CuNb3Se6 (space group P63/mcm)
functional: DFT (r2SCAN)
remark: metallic, and in good metals electrons carry most of the heat
bulk over shear modulus: 1.90
longitudinal sound speed: 4.25 km/s
transverse sound speed: 2.36 km/s
mean sound speed: 2.63 km/s
Debye temperature: 286 K
minimum lattice thermal conductivity: 0.67 W/(m K)

CsCe2Se6 (space group Immm)
functional: r2SCAN+rVV10
electrons per atom (filled shells, Cs 5p): 6.0
band centre from the Fermi level (filled shells, Cs 5p): -8.90 eV
electrons per atom (filled shells, Ce 5d): 2.0
electrons per atom (filled shells, Ce 4f): 1.1
band centre from the Fermi level (filled shells, Ce 4f): -0.83 eV
electrons per atom (filled shells, Se 4p): 4.4